Computed values

Within optPBE-vdW, Mg6STeSe4 (space group #12) (remark: doubtful: it includes the strain energy of another functional's geometry) is found to have a ΔH$_{f}$ of -1.3 eV atom⁻¹.
Within r²SCAN, ZrTaAu$_{8}$ (space group P4/m) is found to have a volume of 18 Å³/atom.
Within HSE06, RbMgCuTe2 (space group I-4m2) is found to have a computed E$_{g}$^dir of 2.608 eV.
LiHfIrSn (space group F$\bar{4}$3m) was studied in PBEsol, where its lattice constant a equals 6.386 angstrom, its ρ equals 12.66 g/cc and its mean NN distance equals 2.765 angstrom.